Formula; Space group; Case; Functional; Remark; Summed spin population Σρ(Hf) [electrons]; Summed spin population Σρ(La) [electrons]; Summed spin population Σρ(O) [electrons]; Summed spin population Σρ(S) [electrons]
monoclinic HfO2; P21/c; La on Hf's site next to S on O's site, charge 0, spin 1/2, on the O site with 3 Hf at a mean 2.08 Å, about C1 symmetry; HSE06 hybrid DFT; this charge is never the stable one; 0.00; 0.03; 0.42; 0.55